At the HSE06 level, a B–Si defect pair (B_Al–Si_Al) in AlN (lowest-energy configuration for each charge state) (remark: not checked against measurements) shows a change in charged-state formation energy at EF = VBM, q = -1, hydrostatic ΔV/V = -1.5% of -103 meV, a change in charged-state formation energy at EF = VBM, q = -1, hydrostatic ΔV/V = +1.5% of 93 meV, a formation enthalpy change of the defect in charge state -1 with -2% equibiaxial strain in the (001) plane, Fermi energy at the valence-band edge of -65 meV, a formation enthalpy change of the defect in charge state -1 with +2% equibiaxial strain in the (001) plane, Fermi energy at the valence-band edge of -30 meV, a change in defect formation energy at -1% strain under uniaxial stress along [100] for charge state -1, most favorable orientation, Fermi level at the VBM of -92 meV and a change in defect formation energy at +1% strain under uniaxial stress along [100] for charge state -1, most favorable orientation, Fermi level at the VBM of -62 meV.

At the HSE06 level, F incorporated on the O sublattice (F_O) in ZnO (lowest-energy configuration for each charge state) (remark: not checked against measurements) shows a change in charged-state formation energy at EF = VBM, q = +1, hydrostatic ΔV/V = -1.5% of 82 meV, a change in charged-state formation energy at EF = VBM, q = +1, hydrostatic ΔV/V = +1.5% of -81 meV, a formation enthalpy change of the defect in charge state +1 with -2% equibiaxial strain in the (001) plane, Fermi energy at the valence-band edge of 140 meV, a formation enthalpy change of the defect in charge state +1 with +2% equibiaxial strain in the (001) plane, Fermi energy at the valence-band edge of -160 meV, a formation energy relative to the unstrained crystal at -1% strain under [100] uniaxial stress, charge +1, Fermi energy at the valence band edge of 37 meV and a formation energy relative to the unstrained crystal at +1% strain under [100] uniaxial stress, charge +1, Fermi energy at the valence band edge of -6 meV.

According to PBEsol, a N vacancy defect (Vac_N) in WC-type TaN (remark: a doubtful electronic state; not checked against measurements) has a formation energy change ΔE_form for a -1.5% hydrostatic change in cell volume of -19 meV, a formation energy change ΔE_form for a +1.5% hydrostatic change in cell volume of 9 meV, a ΔEf at -2% biaxial strain in the (001) plane of -136 meV, a ΔEf at +2% biaxial strain in the (001) plane of 49 meV, a change in defect formation energy at -1% strain under uniaxial stress along [100] of -24 meV and a change in defect formation energy at +1% strain under uniaxial stress along [100] of 9 meV.

At the HSE06 level, an Al–F defect pair (Al_Ga–Fᵢ) in GaN (lowest-energy configuration for each charge state) (remark: not checked against measurements) shows a change in charged-state formation energy at EF = VBM, q = -1, hydrostatic ΔV/V = -1.5% of 117 meV, a change in charged-state formation energy at EF = VBM, q = -1, hydrostatic ΔV/V = +1.5% of -114 meV, a formation enthalpy change of the defect in charge state -1 with -2% equibiaxial strain in the (001) plane, Fermi energy at the valence-band edge of 155 meV, a formation enthalpy change of the defect in charge state -1 with +2% equibiaxial strain in the (001) plane, Fermi energy at the valence-band edge of -298 meV, a change in defect formation energy at -1% strain under uniaxial stress along [100] for charge state -1, most favorable orientation, Fermi level at the VBM of -16 meV and a change in defect formation energy at +1% strain under uniaxial stress along [100] for charge state -1, most favorable orientation, Fermi level at the VBM of -73 meV.

According to HSE06, Cu incorporated on the Hf sublattice (Cu_Hf) in ordered Hf₀.₅Zr₀.₅O₂ (Pc, no. 7) (atomically ordered alloy, global-minimum geometry for each charge state q) (remark: not checked against measurements) has a change in charged-state formation energy at EF = VBM, q = -3, hydrostatic ΔV/V = -1.5% of 168 meV, a change in charged-state formation energy at EF = VBM, q = -3, hydrostatic ΔV/V = +1.5% of -168 meV, a formation enthalpy change of the defect in charge state -3 with -2% equibiaxial strain in the (001) plane, Fermi energy at the valence-band edge of 107 meV, a formation enthalpy change of the defect in charge state -3 with +2% equibiaxial strain in the (001) plane, Fermi energy at the valence-band edge of -204 meV, a formation energy relative to the unstrained crystal at -1% strain under [100] uniaxial stress, charge -3, Fermi energy at the valence band edge of -29 meV and a formation energy relative to the unstrained crystal at +1% strain under [100] uniaxial stress, charge -3, Fermi energy at the valence band edge of 15 meV.

According to HSE06, Ni incorporated on the Si sublattice (Ni_Si) in 4H-SiC (lowest-energy configuration for each charge state) (remark: not checked against measurements) has a change in charged-state formation energy at EF = VBM, q = -1, hydrostatic ΔV/V = -1.5% of 67 meV, a change in charged-state formation energy at EF = VBM, q = -1, hydrostatic ΔV/V = +1.5% of -67 meV, a formation enthalpy change of the defect in charge state -1 with -2% equibiaxial strain in the (001) plane, Fermi energy at the valence-band edge of 58 meV, a formation enthalpy change of the defect in charge state -1 with +2% equibiaxial strain in the (001) plane, Fermi energy at the valence-band edge of -260 meV, a change in defect formation energy at -1% strain under uniaxial stress along [100] for charge state -1, most favorable orientation, Fermi level at the VBM of -40 meV and a change in defect formation energy at +1% strain under uniaxial stress along [100] for charge state -1, most favorable orientation, Fermi level at the VBM of -70 meV.

According to HSE06, N on P's site next to a vacancy of P in zinc-blende GaP (F-43m) (in its lowest form at each charge) (remark: not checked against measurements) has a change in charged-state formation energy at EF = VBM, q = -1, hydrostatic ΔV/V = -1.5% of -352 meV, a change in charged-state formation energy at EF = VBM, q = -1, hydrostatic ΔV/V = +1.5% of 324 meV, a ΔEf at -2% biaxial strain in the (001) plane, lowest-energy defect orientation, q = -1, EF = E_VBM of -1069 meV, a ΔEf at +2% biaxial strain in the (001) plane, lowest-energy defect orientation, q = -1, EF = E_VBM of 130 meV, a change in defect formation energy at -1% strain under uniaxial stress along [110] for charge state -1, most favorable orientation, Fermi level at the VBM of -290 meV and a change in defect formation energy at +1% strain under uniaxial stress along [110] for charge state -1, most favorable orientation, Fermi level at the VBM of 23 meV.

According to HSE06, a Si–H defect pair (Si_N–Hᵢ) in beta-Si₃N₄ (lowest-energy configuration for each charge state) (remark: not checked against measurements) has a formation energy relative to the unstrained crystal at -1.5% hydrostatic volume strain, defect charge 0 of 366 meV, a formation energy relative to the unstrained crystal at +1.5% hydrostatic volume strain, defect charge 0 of -365 meV, a strain-induced shift in formation energy under -2% in-plane biaxial strain on (001), charge state q = 0 of 676 meV, a strain-induced shift in formation energy under +2% in-plane biaxial strain on (001), charge state q = 0 of -684 meV, a formation enthalpy change of the defect in charge state 0 with uniaxial loading along [100] to -1% strain, preferred orientation of -36 meV and a formation enthalpy change of the defect in charge state 0 with uniaxial loading along [100] to +1% strain, preferred orientation of -210 meV.

At the PBEsol level, In incorporated on the Si sublattice (In_Si) in alpha-MoSi₂ (remark: not checked against measurements) shows a formation energy change ΔE_form for a -1.5% hydrostatic change in cell volume of 179 meV, a formation energy change ΔE_form for a +1.5% hydrostatic change in cell volume of -173 meV, a ΔEf at -2% biaxial strain in the (001) plane of 250 meV, a ΔEf at +2% biaxial strain in the (001) plane of -218 meV, a change in defect formation energy at -1% strain under uniaxial stress along [100] of 40 meV and a change in defect formation energy at +1% strain under uniaxial stress along [100] of -46 meV.

At the HSE06 level, Ti on Ge's site in rutile GeO2 (P42/mnm) (in its lowest form at each charge) (remark: not checked against measurements) shows a formation energy relative to the unstrained crystal at -1.5% hydrostatic volume strain, defect charge 0 of 78 meV, a formation energy relative to the unstrained crystal at +1.5% hydrostatic volume strain, defect charge 0 of -73 meV, a strain-induced shift in formation energy under -2% in-plane biaxial strain on (001), charge state q = 0 of 126 meV, a strain-induced shift in formation energy under +2% in-plane biaxial strain on (001), charge state q = 0 of -88 meV, a strain-induced shift in formation energy for charge state q = 0, uniaxial stress along [100], ε = -1% of 15 meV and a strain-induced shift in formation energy for charge state q = 0, uniaxial stress along [100], ε = +1% of -15 meV.

At the HSE06 level, a Ti interstitial (Tiᵢ) in Ge (lowest-energy configuration for each charge state) shows a change in charged-state formation energy at EF = VBM, q = +1, hydrostatic ΔV/V = -1.5% of 89 meV, a change in charged-state formation energy at EF = VBM, q = +1, hydrostatic ΔV/V = +1.5% of -85 meV, a ΔEf at -2% biaxial strain in the (001) plane, lowest-energy defect orientation, q = +1, EF = E_VBM of 259 meV, a ΔEf at +2% biaxial strain in the (001) plane, lowest-energy defect orientation, q = +1, EF = E_VBM of 32 meV, a change in defect formation energy at -1% strain under uniaxial stress along [110] for charge state +1, most favorable orientation, Fermi level at the VBM of 104 meV and a change in defect formation energy at +1% strain under uniaxial stress along [110] for charge state +1, most favorable orientation, Fermi level at the VBM of 6 meV.

At the HSE06 level, F on O's site next to a vacancy of O in cubic Sc2O3 (Ia-3) (in its lowest form at each charge) (remark: not checked against measurements) shows a change in charged-state formation energy at EF = VBM, q = -1, hydrostatic ΔV/V = -1.5% of 99 meV, a change in charged-state formation energy at EF = VBM, q = -1, hydrostatic ΔV/V = +1.5% of -108 meV, a ΔEf at -2% biaxial strain in the (001) plane, lowest-energy defect orientation, q = -1, EF = E_VBM of 55 meV, a ΔEf at +2% biaxial strain in the (001) plane, lowest-energy defect orientation, q = -1, EF = E_VBM of -267 meV, a change in defect formation energy at -1% strain under uniaxial stress along [110] for charge state -1, most favorable orientation, Fermi level at the VBM of -15 meV and a change in defect formation energy at +1% strain under uniaxial stress along [110] for charge state -1, most favorable orientation, Fermi level at the VBM of -78 meV.

According to PBEsol, F on C's site in rock-salt TaC (Fm-3m) (remark: not checked against measurements) has a formation energy change ΔE_form for a -1.5% hydrostatic change in cell volume of 155 meV, a formation energy change ΔE_form for a +1.5% hydrostatic change in cell volume of -160 meV, a ΔEf at -2% biaxial strain in the (001) plane of 314 meV, a ΔEf at +2% biaxial strain in the (001) plane of -381 meV, a change in defect formation energy at -1% strain under uniaxial stress along [100] of 73 meV and a change in defect formation energy at +1% strain under uniaxial stress along [100] of -80 meV.

At the HSE06 level, interstitial O in β-Ga2O3 (C2/m) (in its lowest form at each charge) (remark: not checked against measurements) shows a formation energy relative to the unstrained crystal at -1.5% hydrostatic volume strain, defect charge 0 of 151 meV, a formation energy relative to the unstrained crystal at +1.5% hydrostatic volume strain, defect charge 0 of -145 meV, a strain-induced shift in formation energy under -2% in-plane biaxial strain on (001), charge state q = 0 of 288 meV, a strain-induced shift in formation energy under +2% in-plane biaxial strain on (001), charge state q = 0 of -274 meV, a strain-induced shift in formation energy for charge state q = 0, uniaxial stress along [100], ε = -1% of -4 meV and a strain-induced shift in formation energy for charge state q = 0, uniaxial stress along [100], ε = +1% of 4 meV.

According to PBEsol, Fe incorporated on the Ti sublattice (Fe_Ti) in rock-salt TiC (remark: not checked against measurements) has a formation energy change ΔE_form for a -1.5% hydrostatic change in cell volume of -96 meV, a formation energy change ΔE_form for a +1.5% hydrostatic change in cell volume of 91 meV, a ΔEf at -2% biaxial strain in the (001) plane of -217 meV, a ΔEf at +2% biaxial strain in the (001) plane of 171 meV, a change in defect formation energy at -1% strain under uniaxial stress along [100] of -42 meV and a change in defect formation energy at +1% strain under uniaxial stress along [100] of 37 meV.

According to HSE06, Hf incorporated on the Mg sublattice (Hf_Mg) in MgO (lowest-energy configuration for each charge state) (remark: not checked against measurements) has a change in charged-state formation energy at EF = VBM, q = +2, hydrostatic ΔV/V = -1.5% of 155 meV, a change in charged-state formation energy at EF = VBM, q = +2, hydrostatic ΔV/V = +1.5% of -148 meV, a ΔEf at -2% biaxial strain in the (001) plane, lowest-energy defect orientation, q = +2, EF = E_VBM of 397 meV, a ΔEf at +2% biaxial strain in the (001) plane, lowest-energy defect orientation, q = +2, EF = E_VBM of -204 meV, a change in defect formation energy at -1% strain under uniaxial stress along [110] for charge state +2, most favorable orientation, Fermi level at the VBM of 132 meV and a change in defect formation energy at +1% strain under uniaxial stress along [110] for charge state +2, most favorable orientation, Fermi level at the VBM of 26 meV.

According to HSE06, a B–O defect pair (B_Ga–O_As) in GaAs (lowest-energy configuration for each charge state) has a change in charged-state formation energy at EF = VBM, q = -1, hydrostatic ΔV/V = -1.5% of -192 meV, a change in charged-state formation energy at EF = VBM, q = -1, hydrostatic ΔV/V = +1.5% of 167 meV, a ΔEf at -2% biaxial strain in the (001) plane, lowest-energy defect orientation, q = -1, EF = E_VBM of -775 meV, a ΔEf at +2% biaxial strain in the (001) plane, lowest-energy defect orientation, q = -1, EF = E_VBM of -72 meV, a change in defect formation energy at -1% strain under uniaxial stress along [110] for charge state -1, most favorable orientation, Fermi level at the VBM of -282 meV and a change in defect formation energy at +1% strain under uniaxial stress along [110] for charge state -1, most favorable orientation, Fermi level at the VBM of -36 meV.

At the PBEsol level, S incorporated on the Ni sublattice (S_Ni) in B2 AlNi (remark: not checked against measurements) shows a formation energy change ΔE_form for a -1.5% hydrostatic change in cell volume of 107 meV, a formation energy change ΔE_form for a +1.5% hydrostatic change in cell volume of -107 meV, a ΔEf at -2% biaxial strain in the (001) plane of 100 meV, a ΔEf at +2% biaxial strain in the (001) plane of -111 meV, a change in defect formation energy at -1% strain under uniaxial stress along [100] of 15 meV and a change in defect formation energy at +1% strain under uniaxial stress along [100] of -14 meV.

According to HSE06, a vacancy of O in θ-Al2O3 (C2/m) (in its lowest form at each charge) (remark: not checked against measurements) has a formation energy relative to the unstrained crystal at -1.5% hydrostatic volume strain, defect charge 0 of -38 meV, a formation energy relative to the unstrained crystal at +1.5% hydrostatic volume strain, defect charge 0 of 30 meV, a strain-induced shift in formation energy under -2% in-plane biaxial strain on (001), charge state q = 0 of -126 meV, a strain-induced shift in formation energy under +2% in-plane biaxial strain on (001), charge state q = 0 of 88 meV, a strain-induced shift in formation energy for charge state q = 0, uniaxial stress along [100], ε = -1% of 13 meV and a strain-induced shift in formation energy for charge state q = 0, uniaxial stress along [100], ε = +1% of -19 meV.

According to HSE06, Ir incorporated on the Si sublattice (Ir_Si) in quartz (SiO₂) (P3₂21, no. 154) (lowest-energy configuration for each charge state) (remark: the supercell may bias an open shell's anisotropy; not checked against measurements) has a formation energy relative to the unstrained crystal at -1.5% hydrostatic volume strain, defect charge 0 of 103 meV, a formation energy relative to the unstrained crystal at +1.5% hydrostatic volume strain, defect charge 0 of -90 meV, a strain-induced shift in formation energy under -2% in-plane biaxial strain on (001), charge state q = 0 of 177 meV, a strain-induced shift in formation energy under +2% in-plane biaxial strain on (001), charge state q = 0 of -102 meV, a formation enthalpy change of the defect in charge state 0 with uniaxial loading along [100] to -1% strain, preferred orientation of -8 meV and a formation enthalpy change of the defect in charge state 0 with uniaxial loading along [100] to +1% strain, preferred orientation of -63 meV.

At the HSE06 level, the divacancy (Vac_Si–Vac_Si) in Si (lowest-energy configuration for each charge state) shows a change in charged-state formation energy at EF = VBM, q = +1, hydrostatic ΔV/V = -1.5% of -249 meV, a change in charged-state formation energy at EF = VBM, q = +1, hydrostatic ΔV/V = +1.5% of 199 meV, a ΔEf at +2% biaxial strain in the (001) plane, lowest-energy defect orientation, q = +1, EF = E_VBM of 249 meV, a change in defect formation energy at -1% strain under uniaxial stress along [110] for charge state +1, most favorable orientation, Fermi level at the VBM of -297 meV and a change in defect formation energy at +1% strain under uniaxial stress along [110] for charge state +1, most favorable orientation, Fermi level at the VBM of 27 meV.

According to HSE06, N incorporated on the O sublattice (N_O) in monoclinic ZrO₂ (P2₁/c, no. 14) (lowest-energy configuration for each charge state) (remark: the supercell may bias an open shell's anisotropy; not checked against measurements) has a change in charged-state formation energy at EF = VBM, q = +2, hydrostatic ΔV/V = -1.5% of 63 meV, a change in charged-state formation energy at EF = VBM, q = +2, hydrostatic ΔV/V = +1.5% of -76 meV, a formation enthalpy change of the defect in charge state +2 with -2% equibiaxial strain in the (001) plane, Fermi energy at the valence-band edge of -84 meV, a formation enthalpy change of the defect in charge state +2 with +2% equibiaxial strain in the (001) plane, Fermi energy at the valence-band edge of -77 meV, a formation energy relative to the unstrained crystal at -1% strain under [100] uniaxial stress, charge +2, Fermi energy at the valence band edge of -11 meV and a formation energy relative to the unstrained crystal at +1% strain under [100] uniaxial stress, charge +2, Fermi energy at the valence band edge of 9 meV.

At the HSE06 level, Cu incorporated on the Si sublattice (Cu_Si) in Si₂N₂O (Cmc2₁, no. 36) (lowest-energy configuration for each charge state) (remark: not checked against measurements) shows a change in charged-state formation energy at EF = VBM, q = -3, hydrostatic ΔV/V = -1.5% of 219 meV, a change in charged-state formation energy at EF = VBM, q = -3, hydrostatic ΔV/V = +1.5% of -227 meV, a formation enthalpy change of the defect in charge state -3 with -2% equibiaxial strain in the (001) plane, Fermi energy at the valence-band edge of 484 meV, a formation enthalpy change of the defect in charge state -3 with +2% equibiaxial strain in the (001) plane, Fermi energy at the valence-band edge of -572 meV, a formation energy relative to the unstrained crystal at -1% strain under [100] uniaxial stress, charge -3, Fermi energy at the valence band edge of 119 meV and a formation energy relative to the unstrained crystal at +1% strain under [100] uniaxial stress, charge -3, Fermi energy at the valence band edge of -150 meV.

According to HSE06, Al incorporated on the Ga sublattice (Al_Ga) in ZnGaInO₄ (P2/m, no. 10) (no cation disorder, lowest-energy defect geometry at each charge) (remark: not checked against measurements) has a formation energy relative to the unstrained crystal at -1.5% hydrostatic volume strain, defect charge 0 of -59 meV, a formation energy relative to the unstrained crystal at +1.5% hydrostatic volume strain, defect charge 0 of 57 meV, a strain-induced shift in formation energy under -2% in-plane biaxial strain on (001), charge state q = 0 of -52 meV, a strain-induced shift in formation energy under +2% in-plane biaxial strain on (001), charge state q = 0 of 34 meV, a strain-induced shift in formation energy for charge state q = 0, uniaxial stress along [100], ε = -1% of -6 meV and a strain-induced shift in formation energy for charge state q = 0, uniaxial stress along [100], ε = +1% of 5 meV.